Computed values

NbCo (Pnma, orthorhombic) by mBEEF => calculated bandgap 0.0 eV
Zn2ZrGe2 (Cmcm, orthorhombic), (0 0 1) slab, 3.8 Å thick film by DFT-HSE06 => calculated bandgap 0.0 eV
CaC2N2S2 (C2/c, monoclinic) by DFT-HSE06 => calculated bandgap 4.6 eV
GaAl2As3 (Pmn2_1, orthorhombic) by DFT-PBEsol => calculated bandgap 1.3 eV